Calculated properties

crystal, system, functional, remark, result
clean W(110), "reaction [C4H9S]* + Ru(EtCp)2 → EtCp* + [C4H9S]Ru(EtCp) (Ru(EtCp)2 = bis(ethylcyclopentadienyl)ruthenium) at a full inhibitor layer of butanethiol (bound by BuSH → C4H9S* + ½ H2; 6.1 per nm²), less one molecule per cell,, cell footprint 1.48 nm², gas pressure set to 10 Pa", transition-state theory on optB88-vdW//r2SCAN+rVV10, "not checked against measurements; from a constrained structure, not a true saddle; the reference layer relaxed to a lower form; with estimated vibrations", log10(k/s⁻¹) from the adsorbed state at 250 °C -44.9
pristine TiN(100), "reaction [C7H5O2]* + Ru(tmm)(CO)3 → [C7H5O2]Ru(tmm)(CO)2* + CO (Ru(tmm)(CO)3 = tricarbonyl(trimethylenemethane)ruthenium) at a full inhibitor layer of benzoic acid (bound by PhCOOH → C7H5O2* + ½ H2; 5.6 per nm²), less one molecule per cell,, cell footprint 1.78 nm², gas pressure set to 10 Pa", transition-state theory on optB88-vdW//r2SCAN+rVV10, "not checked against measurements; from a constrained structure, not a true saddle; with estimated vibrations", log10(k/s⁻¹) from the adsorbed state at 250 °C -58.6
"hydroxylated monoclinic ZrO2(-111), with 4.5 bridging OH per nm², carrying the product of O-H* + Mo(NtBu)2(NMe2)2 → O-Mo(NtBu)2(NMe2)* + HNMe2", "reaction Mo(NtBu)2(NMe2)* + H2 → MoH(NtBu)(NHtBu)(NMe2)*, 1.33 nm² cell, gas at 10 Pa", transition-state theory on ωB97M-V//r2SCAN+rVV10, not checked against measurements; with estimated vibrations, log10(k/s⁻¹) from the adsorbed state at 250 °C -7.7
amorphous MoO3 with 4.1 OH per nm² (a model of molybdenum's native oxide), "reaction Ru(tmm)(CO)3 → Ru(tmm)(CO)2* + CO (Ru(tmm)(CO)3 = tricarbonyl(trimethylenemethane)ruthenium) at a full inhibitor layer of butylphosphonic acid (bound by BuPO3H2 + OH* → PC4H10O3* + H2O; 3.4 per nm²), 1.46 nm² cell, gas at 10 Pa", transition-state theory on HSE06-D3(BJ)//r2SCAN+rVV10, "not checked against measurements; from a constrained structure, not a true saddle; one patch of a glass that a learned potential made; with estimated vibrations", log10(k/s⁻¹) from the adsorbed state at 250 °C -9.9
"clean NiSi(010) facet (space group No. 62 in the Pnma setting, shortest lattice vector b)", "reaction Ru(EtCp)2 → C14H17Ru* + H* (by C-H scission; Ru(EtCp)2 = bis(ethylcyclopentadienyl)ruthenium), cell footprint 1.13 nm², gas pressure set to 10 Pa", transition-state theory on optB88-vdW//r2SCAN+rVV10, r2SCAN+rVV10 missed its lab check on sticking probabilities; a higher saddle may lie on the way; crowded by its periodic images; the adsorbed molecule has a nearly broken bond; the slab has a lower form; with estimated vibrations, log10(k/s⁻¹) from the adsorbed state at 250 °C 4.0
amorphous Si3N4 with 4.3 NH2 and 4.3 NH per nm², "reaction Mo(CO)6 → Mo(CO)5* + CO at a full inhibitor layer of octylphosphonic acid (bound by OctPO3H2 + NH2* → PC8H18O3* + NH3; 4.3 per nm²), 1.16 nm² cell, gas at 10 Pa", transition-state theory on optB88-vdW//r2SCAN+rVV10, "not checked against measurements; from a constrained structure, not a true saddle; its edge-sharing tetrahedra may be unusually reactive; one patch of a glass that a learned potential made; other bonds change too; the slab has a lower form; with estimated vibrations", log10(k/s⁻¹) from the adsorbed state at 250 °C -73.3
"amorphous Si₂N₂O substrate exposing 1.7 NH₂, 3.4 OH and 3.4 NH sites per square nanometer", "reaction N-H* + Hf(MeCp)2Me(OMe) → N-Hf(MeCp)2Me* + MeOH (Hf(MeCp)2Me(OMe) = methoxo(methyl)bis(methylcyclopentadienyl)hafnium), cell footprint 1.18 nm², gas pressure set to 10 Pa", transition-state theory on rev-vdW-DF2//r2SCAN+rVV10, this method missed its lab check on sticking probabilities; its edge-sharing tetrahedra may be unusually reactive; one patch of a glass that a learned potential made; the slab has a lower form; with estimated vibrations, log10(k/s⁻¹) from the adsorbed state at 250 °C -0.8
"OH-covered Cu₂O(100) (5.6 bridging OH per nm²), a model for native Cu oxide", "reaction HfCl4 → HfCl4* (between the inhibitors) at a full inhibitor layer of 3-hexyne (bound by hexyne + H* → C6H11*; 2.8 per nm²), cell footprint 1.43 nm², gas pressure set to 10 Pa", transition-state theory on rev-vdW-DF2//r2SCAN+rVV10, "not checked against measurements; a lower path may exist; from a constrained structure, not a true saddle; the top may be a constrained point on the way into the layer; with estimated vibrations", log10(k/s⁻¹) from the adsorbed state at 250 °C 3.0
clean Cu(111), "reaction [C2HN3]H* + RuO4 → [C2HN3]ORuO2(OH)* at a full inhibitor layer of 1,2,4-triazole (bound by triazole → C2H2N3* + ½ H2; 5.4 per nm²), cell footprint 1.48 nm², gas pressure set to 10 Pa", transition-state theory on optB88-vdW//r2SCAN+rVV10, "not checked against measurements; from a constrained structure, not a true saddle; with estimated vibrations", log10(k/s⁻¹) from the adsorbed state at 250 °C -0.8
Si₀.₅Ge₀.₅(100)-(2×1):H (1 H per dimer atom), "reaction GeCl4 → GeCl3* + Cl* (opening one of the surface's Si-Ge bonds), cell footprint 1.22 nm², gas pressure set to 10 Pa", transition-state theory on rev-vdW-DF2//r2SCAN+rVV10, this method missed its lab check on sticking probabilities; a lower path may exist; an upper limit; one random arrangement of the alloy; other bonds change too; with estimated vibrations, log10(k/s⁻¹) from the adsorbed state at 250 °C 0.6
clean Ir(111), "reaction [C5H14NSi]* + MoO2Cl2 → Cl* + [C5H14NSi]MoO2Cl* at a full inhibitor layer of (dimethylamino)trimethylsilane (bound by SiMe3(NMe2) → SiC5H14N* + ½ H2; 1.9 per nm²), cell footprint 1.59 nm², gas pressure set to 10 Pa", transition-state theory on optB88-vdW//r2SCAN+rVV10, not checked against measurements; an unconfirmed saddle; with estimated vibrations, log10(k/s⁻¹) from the adsorbed state at 400 °C 5.9
clean Mo(110), "reaction [C8H17S]* + MoO2Cl2 → Cl* + [C8H17S]MoO2Cl at a full inhibitor layer of 1-octanethiol (bound by OctSH → C8H17S* + ½ H2; 5.9 per nm²), less one molecule per cell,, cell footprint 1.54 nm², gas pressure set to 10 Pa", transition-state theory on optB88-vdW//r2SCAN+rVV10, "not checked against measurements; from a constrained structure, not a true saddle; the reference layer relaxed to a lower form; the top may be a constrained point on the way into the layer; with estimated vibrations", log10(k/s⁻¹) from the adsorbed state at 400 °C 7.1
hydroxylated rutile-type SnO₂(110) with 4.7 μ1-OH and 4.7 μ2-OH per nm², "reaction O-H* + MoOCl4 → O-MoCl4(OH)*, cell footprint 1.29 nm², gas pressure set to 10 Pa", transition-state theory on optB88-vdW//r2SCAN+rVV10, "r2SCAN+rVV10 missed its lab check on sticking probabilities; a lower, reacted state exists; includes a surface proton's move; other bonds change too; sensitive to the slab's thickness; the saddle may be that of another motion; with estimated vibrations", log10(k/s⁻¹) from the adsorbed state at 250 °C 5.7
"model ruthenium native oxide, disordered RuO₂ on Ru(0001), OH density 3.8 per nm²", "reaction Ru(EtCp)2 → C14H17Ru* + H* (by C-H scission; Ru(EtCp)2 = bis(ethylcyclopentadienyl)ruthenium) at a full inhibitor layer of butylphosphonic acid (bound by BuPO3H2 + OH* → PC4H10O3* + H2O; 3.8 per nm²), cell footprint 1.57 nm², gas pressure set to 10 Pa", transition-state theory on optB88-vdW//r2SCAN+rVV10, not checked against measurements; its electronic state is in doubt; one patch of a glass that a learned potential made; with estimated vibrations, log10(k/s⁻¹) from the adsorbed state at 250 °C -11.4
clean Ru(0001), "reaction Hf(MeCp)2Me2 → Hf(MeCp)Me2* + MeCp* (Hf(MeCp)2Me2 = dimethylbis(methylcyclopentadienyl)hafnium) at a full inhibitor layer of butanethiol (bound by BuSH → C4H9S* + ½ H2; 5.7 per nm²), cell footprint 1.57 nm², gas pressure set to 10 Pa", transition-state theory on optB88-vdW//r2SCAN+rVV10, "not checked against measurements; a surface atom is drawn up, over an unknown barrier; from a constrained structure, not a true saddle; the top may be a constrained point on the way into the layer; with estimated vibrations", log10(k/s⁻¹) from the adsorbed state at 250 °C -55.6
OH-terminated monoclinic HfO₂(-111) (2.3 terminal and 2.3 bridging OH nm⁻²), "reaction O-H* + MoO2Cl2 → O-MoO2Cl* + HCl at a full inhibitor layer of butanethiol (bound by BuSH + OH* → C4H9S* + H2O; 3.8 per nm²), cell footprint 1.31 nm², gas pressure set to 10 Pa", transition-state theory on rev-vdW-DF2//r2SCAN+rVV10, "not checked against measurements; from a constrained structure, not a true saddle; the inhibitors move aside, over an unknown barrier; the products lie above the transition state; with estimated vibrations", log10(k/s⁻¹) from the adsorbed state at 400 °C 3.0
OH-terminated hexagonal La₂O₃(0001) at a coverage of 10.0 OH nm⁻², "reaction O-H* + HfCp(NMe2)3 → O-Hf(NMe2)3* + CpH (HfCp(NMe2)3 = (cyclopentadienyl)tris(dimethylamido)hafnium), cell footprint 1.20 nm², gas pressure set to 10 Pa", transition-state theory on optB88-vdW//r2SCAN+rVV10, "r2SCAN+rVV10 missed its lab check on sticking probabilities; a lower path may exist; includes a rearrangement of the surface; other bonds change too; the slab has a lower form; the surface has many forms, and lower ones may exist; with estimated vibrations", log10(k/s⁻¹) from the adsorbed state at 250 °C 7.2
clean Rh(111), "reaction MoO2Cl2 → MoOCl2* + O* at a full inhibitor layer of (dimethylamino)trimethylsilane (bound by SiMe3(NMe2) → SiC5H14N* + ½ H2; 2.0 per nm²), cell footprint 0.99 nm², gas pressure set to 10 Pa", transition-state theory on rev-vdW-DF2//r2SCAN+rVV10, "not checked against measurements; its electronic state is in doubt; r2SCAN+rVV10's magnetism here may be an artefact; the inhibitors move aside, over an unknown barrier; with estimated vibrations", log10(k/s⁻¹) from the adsorbed state at 400 °C 3.0
amorphous SiO₂ film surface with an areal OH density of 4.1/nm², "reaction Ru(tmm)(CO)3 → Ru(tmm)(CO)2* + CO (Ru(tmm)(CO)3 = tricarbonyl(trimethylenemethane)ruthenium) at a full inhibitor layer of octylphosphonic acid (bound by OctPO3H2 + OH* → PC8H18O3* + H2O; 4.1 per nm²), less one molecule per cell,, cell footprint 1.45 nm², gas pressure set to 10 Pa", transition-state theory on optB88-vdW//r2SCAN+rVV10, "not checked against measurements; a higher saddle may lie on the way; from a constrained structure, not a true saddle; one patch of a glass that a learned potential made; the reference layer relaxed to a lower form; the slab has a lower form; with estimated vibrations", log10(k/s⁻¹) from the adsorbed state at 250 °C -11.4
pristine NiAl(110), "reaction Ru(EtCp)2 → Ru(EtCp)* + EtCp* (Ru(EtCp)2 = bis(ethylcyclopentadienyl)ruthenium), cell footprint 0.92 nm², gas pressure set to 10 Pa", transition-state theory on optB88-vdW//r2SCAN+rVV10, r2SCAN+rVV10 missed its lab check on sticking probabilities; a lower path may exist; crowded by its periodic images; with estimated vibrations, log10(k/s⁻¹) from the adsorbed state at 250 °C -4.9
"a-TiO₂ with 4.1 OH nm⁻², bearing O-Ru(C₅H₅)(CO)₂* from O-H* + CpRu(CO)2Et → O-Ru(C₅H₅)(CO)₂* + C₂H₆", "reaction Ru(C5H5)(CO)2* + H2 → RuH(CO)2* + CpH, cell footprint 1.46 nm², gas pressure set to 10 Pa", transition-state theory on ωB97M-V//r2SCAN+rVV10, not checked against measurements; one patch of a glass that a learned potential made; with estimated vibrations, log10(k/s⁻¹) from the adsorbed state at 250 °C -14.7
"native oxide of Co metal (wurtzite CoO(0001) model, 5.7 bridging OH groups per nm²)", "reaction Ru(tmm)(CO)3 → Ru(tmm)(CO)2* + CO (Ru(tmm)(CO)3 = tricarbonyl(trimethylenemethane)ruthenium) at a full inhibitor layer of butanethiol (bound by BuSH + OH* → C4H9S* + H2O; 5.7 per nm²), less one molecule per cell,, cell footprint 1.40 nm², gas pressure set to 10 Pa", transition-state theory on optB88-vdW//r2SCAN+rVV10, not checked against measurements; a higher saddle may lie on the way; this method nearly closes the oxide's gap; with estimated vibrations, log10(k/s⁻¹) from the adsorbed state at 250 °C -18.7
amorphous Al₂O₃ film surface with an areal OH density of 7.2/nm², "reaction O-[C3H9Si]* + ZnEt2 → O-ZnEt* + [C3H9Si]Et (ZnEt2 = diethylzinc) at a full inhibitor layer of (dimethylamino)trimethylsilane (bound by SiMe3(NMe2) + H* → SiC3H9* + C2H7N; 2.7 per nm²), cell footprint 1.11 nm², gas pressure set to 10 Pa", transition-state theory on rev-vdW-DF2//r2SCAN+rVV10, not checked against measurements; one patch of a glass that a learned potential made; the slab has a lower form; with estimated vibrations, log10(k/s⁻¹) from the adsorbed state at 250 °C -7.5
"amorphous Ta₂O₅ with 4.7 OH per nm², carrying the product of O-H* + MoO₂Br₂ → O-MoO₂Br* + HBr", "reaction MoO2Br* + H2 → MoHOBr(OH)*, cell footprint 1.27 nm², gas pressure set to 10 Pa", transition-state theory on ωB97M-V//r2SCAN+rVV10, not checked against measurements; one patch of a glass that a learned potential made; the precursor's own reaction is doubtful; the reference surface relaxed to a lower form; the slab has a lower form; with estimated vibrations, log10(k/s⁻¹) from the adsorbed state at 250 °C -6.3